rMS-RPBEl gives inverse Heusler Fe2CoGe (+2% uniaxial deformation along [001], cell otherwise fixed) a DOS within ~0.2 eV of EF of 0.473 states/eV per atom, a Fermi velocity averaged over the Fermi surface of 3.801 10⁵ m/s, a spin polarization near the Fermi level of 23.71 % and a maximum spin magnetic moment on a single atom of 2.716 μB.
rev-vdW-DF2 gives BaVS3 (Pm-3m) (at 6 GPa) a DOS within ~0.2 eV of EF of 0.501 states/eV per atom and a spin polarization near the Fermi level of 12.98 %.
r²SCAN+SOC gives HfS (P63/mmc) a DOS within ~0.2 eV of EF of 0.266 states/eV per atom.
HSE06 gives IrCo3CuAl3 (P4mm) a DOS within ~0.2 eV of EF of 0.137 states/eV per atom, a spin polarization near the Fermi level of 37.08 % and a maximum spin magnetic moment on a single atom of 2.219 μB.
PBEsol gives Ti2WPt3 (P3m1) (pressurized to 6 GPa) (remark: doubtful: the average over energy may be far from the value at the Fermi level itself, and can even change the other way) a DOS within ~0.2 eV of EF of 1.088 states/eV per atom.
PBEsol gives MgZrPd2 (Fm-3m) a DOS within ~0.2 eV of EF of 0.648 states/eV per atom, a Fermi velocity averaged over the Fermi surface of 5.095 10⁵ m/s, a G_Hill of 39.76 GPa, a Hill-averaged Young's modulus of 108.6 GPa, a C11 of 169.4 GPa and a C12 of 118.3 GPa.
r²SCAN+rVV10 predicts that NiCu6Al (P4/mmm) has a DOS within ~0.2 eV of EF of 0.402 states/eV per atom.
OFR2 gives Y3AgPd2Si2Ge (Amm2) (under uniaxial strain of +3% in the [100] direction) a DOS within ~0.2 eV of EF of 0.566 states/eV per atom.
HSE06 gives Ti6PdSe2 (P-62m) a DOS within ~0.2 eV of EF of 0.332 states/eV per atom, a G_Hill of 75.93 GPa, a Hill-averaged Young's modulus of 194.4 GPa, a C11 of 253.6 GPa, a C12 of 108.3 GPa and a C13 of 95.69 GPa.
MS-PBEl predicts that PtMo2Se2Te4 (P-6m2) (-2% equibiaxial strain in (0001)) has a DOS within ~0.2 eV of EF of 0.358 states/eV per atom.
r2SCAN predicts that ZrPd5Zn (P4/mmm) has a DOS within ~0.2 eV of EF of 0.409 states/eV per atom, a G_Hill of 59.48 GPa, a Hill-averaged Young's modulus of 158.1 GPa, a C11 of 221.4 GPa, a C12 of 117.4 GPa and a C13 of 128.4 GPa.
MS-B86bl gives A7 P (R-3m) a DOS within ~0.2 eV of EF of 0.163 states/eV per atom and a Fermi velocity averaged over the Fermi surface of 6.263 10⁵ m/s.